Compound, Symmetry, System, Functional, Remark, Formation energy [eV atom⁻¹]
ilmenite cadmium metastannate, -, -, PBEsol, -, -1.52
SiSTe, P2/m, -, HSE06, doubtful: it includes the strain energy of another functional's geometry, -0.20
MnCu2SiS3Se, Cm, -, r2SCAN, -, -0.67
Y2SbO2, I4/mmm, -, BEEF-vdW, -, -2.76
Al5NiWTa, Pmm2, -, optPBE-vdW, -, -0.25
Mg3PbSeTe3, Pmm2, -, HSE06, -, -0.88
Ni2CoV2Si4, P3m1, -, PBEsol, -, -0.26
AlAgGeO4, C2, -, PBEsol, -, -1.81
HfSi3C4, Amm2, "ordered, space group Imm2, 42% unlike pairs", PET-OMat-S (machine-learned potential), -, -0.05
In3Ga4AlSb8, Pm, -, LDA, doubtful: it includes the strain energy of another functional's geometry, -0.07
ZnCuYGe2, I4mm, -, OFR2, doubtful: it includes the strain energy of another functional's geometry, -0.37
TiSc2As3, I4/mmm, -, r2SCAN, -, -1.38
GaZnCr2, I4/mmm, -, PET-OMat-S (machine-learned potential), -, 0.12
HfLa3N2, I4/mmm, -, mBEEF, -, -1.00
Mo3Si5Ge, C2, -, r2SCAN, -, -0.36
Au3AsSe3, R3c, -, SevenNet-l3i5 (machine-learned potential), -, -0.06
Co2VTa3, Fmm2, -, r2SCAN, -, -0.12
ordered Cs0.5Rb0.5Te0.5Se0.5, P3m1, -, PBEsol+D3(BJ), doubtful: it includes the strain energy of another functional's geometry, -0.96
GaRh2W, I4/mmm, -, r2SCAN, -, -0.28
V2TeSe6, C2/m, -, rev-vdW-DF2, -, -0.43
InBa2SbP, P21/m, -, PBEsol+D3(BJ), doubtful: it includes the strain energy of another functional's geometry, -0.78
Sn2In6Ba, P4/mmm, -, AM05, doubtful: it includes the strain energy of another functional's geometry, -0.16
RbNa2Li3P2, R-3m, -, PBEsol, -, -0.41
CdHg3MgSe5, Imm2, -, PET-MAD-S 1.6 (machine-learned potential), -, -0.60
WNbSi2C4, P3m1, -, HSE06, doubtful: it includes the strain energy of another functional's geometry, 0.13
CdMgGe, F-43m, -, r²SCAN+D3(BJ)-ATM+SOC, -, -0.14
Hf2Si3C5, I-4m2, -, r2SCAN, -, -0.25
Pb3HgS3Se, R3m, -, PBEsol, -, -0.41
Co2ZrGe3, I4/mmm, -, r2SCAN, -, -0.37
TiW3S6Te2, Imm2, -, r2SCAN, doubtful: it includes the strain energy of another functional's geometry, -0.78
GaRhU, P-62m, -, PBEsol, -, -0.46
ordered AlGeTe0.5Se0.5, P2/m, -, SG4, doubtful: it includes the strain energy of another functional's geometry, -0.30